{"formula": "an As vacancy with added H near the interface of Al2O3 on cation-terminated In0.5Ga0.5As(001)", "case": "2.0 Å into the In0.5Ga0.5As from interface 1, the upper cation-terminated (001) face of In0.5Ga0.5As against Al2O3", "xc": "r2SCAN", "remark": "one site in one model; one charge is only metastable; the passivant doesn't stay bonded at the defect; includes a wider rearrangement of the stack; the same calculation in HSE06 missed its lab check", "energy of the 0/-2 transition level relative to the valence-band edge of In₀.₅Ga₀.₅As [eV]": 1.08}